{"compound": "Σ9 (111)/(-1-15)[1-10] asymmetric tilt grain boundary in bcc Nb", "method": "DFT (PBEsol)", "remark": "the same calculation in r2SCAN missed its lab check; may depend on the cell's size", "grain boundary energy [J/m²]": 1.389}
{"compound": "Σ3 (110) twist grain boundary in fcc Ir", "method": "DFT (r2SCAN)", "remark": "this method missed its lab check", "grain boundary energy [J/m²]": 1.29, "excess volume per area [Å]": 0.35}
{"compound": "Σ59 (553)[1-10] symmetric tilt grain boundary in rock-salt MgO", "method": "DFT (PBEsol)", "remark": "not checked against measurements", "grain boundary energy [J/m²]": 2.253}
{"compound": "the (334)[1-10] symmetric tilt grain boundary in C11b MoSi2", "method": "DFT (r2SCAN)", "remark": "not checked against measurements", "grain boundary energy [J/m²]": 2.144, "excess volume per area [Å]": 0.39}
{"compound": "the Σ3 (77-5)/(-1 -1 11)[1-10] asymmetric tilt grain boundary in fcc Al", "method": "DFT (r2SCAN)", "remark": "this method missed its lab check", "grain boundary energy [J/m²]": 0.5, "excess volume per area [Å]": 0.29}
{"compound": "Σ89 (850)[001] symmetric tilt grain boundary in fcc Rh", "method": "RPBE", "remark": "the same calculation in r2SCAN missed its lab check", "grain boundary energy [J/m²]": 1.443}
{"compound": "Σ5 (310)[001] symmetric tilt grain boundary in β-Sn", "method": "DFT (PBEsol)", "remark": "the same calculation in r2SCAN missed its lab check; a lower structure may exist; may depend on the cell's size; the boundary is a wide layer", "grain boundary energy [J/m²]": 0.295}
{"compound": "the Σ13 (31-40) twin boundary in WC-type WC", "method": "DFT (r2SCAN)", "remark": "not checked against measurements", "grain boundary energy [J/m²]": 3.315, "excess volume per area [Å]": 0.16}
{"compound": "asymmetric 8.2° tilt grain boundary about [0001], (1 -2 1 0)/(3 -8 5 0) in hcp Ru", "method": "DFT (PBEsol)", "remark": "not checked against measurements; a lower structure may exist", "grain boundary energy [J/m²]": 1.54}
{"compound": "Σ3 [1-10] asymmetric tilt grain boundary with boundary planes (33-2) and (-1 -1 14) in bcc Mo", "method": "DFT (PBEsol)", "remark": "the same calculation in r2SCAN missed its lab check", "grain boundary energy [J/m²]": 1.237}
{"compound": "C11b WSi2 (203)[010] symmetric tilt grain boundary", "method": "RPBE", "remark": "not checked against measurements; a lower structure may exist", "grain boundary energy [J/m²]": 1.921}
{"compound": "Σ3 asymmetric tilt grain boundary joining (552) and (112) planes about a [1-10] tilt axis in CsCl-type IrAl", "method": "RPBE", "remark": "not checked against measurements", "grain boundary energy [J/m²]": 1.287}
{"compound": "Σ17 STGB with boundary plane (223) and tilt axis [1-10] in cubic rock-salt ZrN", "method": "DFT (PBEsol)", "remark": "not checked against measurements", "grain boundary energy [J/m²]": 2.283}
{"compound": "Σ17 (410)[001] symmetric tilt grain boundary in L12 Al3Sc", "method": "DFT (r2SCAN)", "remark": "not checked against measurements", "grain boundary energy [J/m²]": 0.889, "excess volume per area [Å]": 0.21}
{"compound": "Σ35 (513)[11-2] symmetric tilt grain boundary in fcc Au", "method": "DFT (PBEsol)", "remark": "the same calculation in r2SCAN missed its lab check", "grain boundary energy [J/m²]": 0.531}
{"compound": "Σ89 (13 3 0)[001] symmetric tilt grain boundary in bcc W", "method": "DFT (PBEsol)", "remark": "the same calculation in r2SCAN missed its lab check", "grain boundary energy [J/m²]": 2.558}
{"compound": "(-111) twin boundary in the monoclinic phase of ZrO2", "method": "DFT (r2SCAN)", "remark": "not checked against measurements; may depend on the cell's size", "grain boundary energy [J/m²]": 0.850, "excess volume per area [Å]": -0.06}
{"compound": "the Σ35 (513)[11-2] symmetric tilt grain boundary in diamond-cubic Ge", "method": "DFT (PBEsol)", "remark": "not checked against measurements", "grain boundary energy [J/m²]": 0.323}
{"compound": "Σ19 (116)[1-10] symmetric tilt grain boundary in diamond-cubic Si", "method": "hybrid DFT (HSE06)", "remark": "not checked against measurements; a lower structure may exist; may depend on the cell's size", "grain boundary energy [J/m²]": 0.914}
{"compound": "the (31-43) twin boundary in hcp Os", "method": "DFT (r2SCAN)", "remark": "this method missed its lab check", "grain boundary energy [J/m²]": 2.638, "excess volume per area [Å]": 0.33}
{"compound": "Σ5 (001) twist grain boundary in diamond-cubic C", "method": "DFT (PBEsol)", "remark": "not checked against measurements", "grain boundary energy [J/m²]": 4.667}
{"compound": "asymmetric 90° grain boundary (1 0 0)/(0 1 0) in δ-Ni2Si", "method": "DFT (r2SCAN)", "remark": "not checked against measurements", "grain boundary energy [J/m²]": 0.98}
{"compound": "Σ17 (223)[1-10] symmetric tilt grain boundary in rock-salt HfN", "method": "DFT (r2SCAN)", "remark": "not checked against measurements; a lower structure may exist", "grain boundary energy [J/m²]": 1.538, "excess volume per area [Å]": 0.47}
{"compound": "Σ7 (321)[-111] symmetric tilt grain boundary in CsCl-type NiAl", "method": "DFT (r2SCAN)", "remark": "not checked against measurements", "grain boundary energy [J/m²]": 1.101, "excess volume per area [Å]": 0.23}
{"compound": "Σ3 asymmetric tilt grain boundary joining (110) and (114) planes about a [1-10] tilt axis in CsCl-type RuAl", "method": "RPBE", "remark": "not checked against measurements", "grain boundary energy [J/m²]": 1.332}
{"compound": "(102) boundary between rutile TiO2 grains tilted symmetrically about [010]", "method": "hybrid DFT (HSE06)", "remark": "not checked against measurements; may depend on the cell's size", "grain boundary energy [J/m²]": 0.909}
{"compound": "the Σ5 (310)[001] symmetric tilt grain boundary in fcc Ag", "method": "RPBE", "remark": "the same calculation in r2SCAN missed its lab check", "grain boundary energy [J/m²]": 0.435}
{"compound": "CSL Σ=3 asymmetric tilt boundary in fcc Cu, with (11 11 -7) of one grain facing (-1 -1 17) of the other and a common [1-10] tilt axis", "method": "DFT (r2SCAN)", "remark": "this method missed its lab check", "grain boundary energy [J/m²]": 0.644, "excess volume per area [Å]": 0.15}
{"compound": "the asymmetric 44.4° grain boundary (1 -11 5)/(-1 -1 1) (Σ21) in fluorite PtAl2", "method": "DFT (r2SCAN)", "remark": "not checked against measurements", "grain boundary energy [J/m²]": 0.91}
{"compound": "the (411) twin boundary in rutile SnO2", "method": "DFT (r2SCAN)", "remark": "not checked against measurements; a lower structure may exist", "grain boundary energy [J/m²]": 1.819, "excess volume per area [Å]": 0.38}
{"compound": "Σ19 (331)[1-10] symmetric tilt grain boundary in rock-salt TiN", "method": "RPBE", "remark": "not checked against measurements", "grain boundary energy [J/m²]": 1.956}
{"compound": "twin boundary on (31-42) in WC-type MoP", "method": "DFT (PBEsol)", "remark": "not checked against measurements", "grain boundary energy [J/m²]": 1.932}